Simulation summary

hydroxylated monoclinic HfO₂(1̄11) surface (2.3 terminal OH/nm², 2.3 bridging OH/nm²), N atom (in C6H18N3Zr; bonded to 2 C and Zr) of the adsorbed product of the step O-H* + Zr(NMe2)4 → O-Zr(NMe2)3* + HNMe2, θ = 0.76 nm⁻² / HSE06 ΔSCF on r2SCAN+rVV10 geometries (remark: not checked against measurements; the product may have lower forms) / core-level shift (CLS) of N 1s relative to N with 2 C and one Zr as bonded neighbours in the isolated Zr(NMe2)4 molecule: -0.14 eV
Mo(110) with one threefold-site O atom per two top-layer Mo atoms (2×1 periodicity), N atom (bonded to N, and to 2 Mo of the surface) of intact adsorbed N2O, θ = 0.89 nm⁻² / r2SCAN ΔSCF on r2SCAN+rVV10 geometries (remark: not checked against measurements; at best metastable, as a reacted form is lower) / N 1s BE shift vs. N bound to N in N₂O(g), with the adsorbate-free surface's work function added: -6.22 eV / initial-state (IS) contribution to the N 1s core-electron binding energy (CEBE) shift from N bound to another N atom in gaseous N₂O, corrected by adding the adsorbate-free substrate's work function: -0.97 eV / final-state term of the N 1s CLS (ref. N bound to N in gas-phase N₂O, adsorbate-free surface WF added): -5.25 eV
bare RuAl(110), N atom (bonded to H and 2 Si) of intact adsorbed SiMe3(NHSiMe3), coverage 1.00 per nm² / RPBE ΔSCF on r2SCAN+rVV10 geometries (remark: not checked against measurements; at best metastable, as a reacted form is lower) / core-level N 1s binding-energy shift (relative to N bonded to H and 2 Si in gaseous SiMe3(NHSiMe3), after adding the adsorbate-free surface's work function): -0.68 eV
GaN(0001) with 3/4 ML of F (1 ML = one per top-layer Ga atom), surface N atom (bonded to 4 Ga; 2.6 Å below the surface's top heavy atom; one of 5 alike) / PBEsol ΔSCF on r2SCAN+rVV10 geometries (remark: its lab check passed, but had no case like this; the slab has an unscreened polarization field; the slab's own field lowers the top's lines by roughly 0.2 eV against the substrate's) / N 1s core-level shift with respect to the substrate line: -0.33 eV